DFT results

crystal  space group  system  method  remark  result
CoZn4Zr  Pmma, No. 51  -  r2SCAN  -  density of states within about 0.4 eV of the Fermi energy 0.462 states/eV per atom
AuCu3  P63/mmc, No. 194  lithium dopant on a copper site, 1 of 18 replaced  r2SCAN  -  density of states within about 0.4 eV of the Fermi energy 0.307 states/eV per atom
Al3Se4  C2/m  -  SG4  -  density of states within about 0.4 eV of the Fermi energy 0.191 states/eV per atom
Mg2O4V  Fd-3m, No. 227  -  BEEF-vdW  -  density of states within about 0.4 eV of the Fermi energy 0.371 states/eV per atom; degree of spin polarisation around EF 99.99 %; largest atomic spin magnetic moment 0.974 Bohr magnetons
P3Sc4Te  P63/mmc, No. 194  tantalum dopant on a scandium site (3-fold site), with 3.12% tantalum  HSE06  -  density of states within about 0.4 eV of the Fermi energy 0.241 states/eV per atom
Cu3SiY2  Pmm2, No. 25  -  r2SCAN+SOC  -  density of states within about 0.4 eV of the Fermi energy 0.560 states/eV per atom
CoGa4Al  I4/mcm  Zn substituting for Al, 1 in 4  r2SCAN  -  density of states within about 0.4 eV of the Fermi energy 0.405 states/eV per atom
Ca2Pt6Si3  P31m, No. 157  -  PBEsol  -  density of states within about 0.4 eV of the Fermi energy 0.393 states/eV per atom
HfB12 (hafnium dodecaboride)  Fm-3m, No. 225  carbon dopant on a boron site, with 2.08% carbon  PBEsol  -  density of states within about 0.4 eV of the Fermi energy 0.095 states/eV per atom
Sc2CuGa2  P4/mbm  neutral Ga-on-Sc antisite, 30-atom cell  HSE06  -  density of states within about 0.4 eV of the Fermi energy 0.467 states/eV per atom
GdOSn  P4/nmm, No. 129  -  PBEsol  doubtful  density of states within about 0.4 eV of the Fermi energy 0.286 states/eV per atom
CCoTb  P42/mmc, No. 131  -  HSE06  -  density of states within about 0.4 eV of the Fermi energy 0.312 states/eV per atom; degree of spin polarisation around EF -38.41 %; largest atomic spin magnetic moment 5.962 Bohr magnetons
Al5Ba5In  P-6m2, No. 187  neutral carbon in an interstitial position, 33 atoms/cell  HSE06  -  density of states within about 0.4 eV of the Fermi energy 0.525 states/eV per atom
Al3CaGe  P1, No. 1  -  HSE06  -  density of states within about 0.4 eV of the Fermi energy 0.344 states/eV per atom
Sc2MnRh5B2  P4/mbm  Co substituting for Mn, 1 in 4  PBEsol  not the ground state  density of states within about 0.4 eV of the Fermi energy 0.495 states/eV per atom; degree of spin polarisation around EF 10.77 %; cell spin magnetic moment 14.65 Bohr magnetons; largest atomic spin magnetic moment 3.659 Bohr magnetons
AlC2Hf  P4/mmm, No. 123  tin dopant on an aluminum site, 1 of 8 replaced  PBEsol+SOC  -  density of states within about 0.4 eV of the Fermi energy 0.488 states/eV per atom
La3Rh2  R-3, No. 148  neutral vacancy on the lanthanum sublattice (14-fold site), 30 atoms/cell  WC  -  density of states within about 0.4 eV of the Fermi energy 0.745 states/eV per atom
GeMnY  Pnma, No. 62  iron dopant on a manganese site, 1 of 8 replaced  PBEsol  -  density of states within about 0.4 eV of the Fermi energy 0.806 states/eV per atom; degree of spin polarisation around EF 1.61 %; cell spin magnetic moment 0.816 Bohr magnetons; largest atomic spin magnetic moment 3.082 Bohr magnetons
Sc12ZrAl3  P4/mmm  neutral Al interstitial, 32-atom cell  r2SCAN  -  density of states within about 0.4 eV of the Fermi energy 1.136 states/eV per atom
hexagonal GePd2  P-62m, No. 189  silver dopant on a palladium site (11-fold site), with 16.7% silver  r2SCAN+rVV10  -  density of states within about 0.4 eV of the Fermi energy 0.197 states/eV per atom
HfCo5  F-43m  -  HSE06  doubtful: the cells may be in different spin or electronic states, so their differences needn't come from the stated change  density of states within about 0.4 eV of the Fermi energy 0.602 states/eV per atom; degree of spin polarisation around EF -48.16 %; largest atomic spin magnetic moment 1.986 Bohr magnetons
Au3PtZr2  P4mm, No. 99  hafnium dopant on a zirconium site (next to 6 Au and 4 Pt), 1 of 8 replaced  optB88-vdW  -  density of states within about 0.4 eV of the Fermi energy 0.425 states/eV per atom
PtTe4Ti  P-3m1, No. 164  neutral vacancy on the tellurium sublattice (next to 3 Pt), 24 atoms/cell  optB88-vdW  -  density of states within about 0.4 eV of the Fermi energy 0.565 states/eV per atom
AlLa9Sn2  P4/mmm, No. 123  antimony dopant on a tin site, 1 of 4 replaced  r2SCAN+SOC  -  density of states within about 0.4 eV of the Fermi energy 1.157 states/eV per atom